Calculated properties

| formula | case | functional | remark | Wiberg bond order (WBO) of the tantalum–oxygen bond to the leaving group | IAO charge on the central Ta atom [e] | leaving-oxygen IAO charge [e] |
|---|---|---|---|---|---|---|
| second transition state of Ta-O bond breaking during aqueous etching of Ta2O5 with HF (modeled by the TaO(OH)2-OTaO(OH)2 cluster) | 2 further explicit waters, etchant at 1 mol/L, a path on which the metal first binds the new group; at this point: Ta-O breaks | ωB97M-V/SMD//B3LYP-D4 | the vibrations don't confirm a saddle | 0.04 | 2.09 | -0.80 |